Calculated properties

r2SCAN+U+rVV10 predicts that orthorhombic CuO$_2$ (copper oxide) [#58] has a largest atomic moment of 0.62 μB, a magnetisation of 0.00 T and a lead of parallel spins over the best other order of -44 meV per magnetic atom.
r²SCAN gives LiB [P63/mmc] a net moment of 0.00 μB per atom.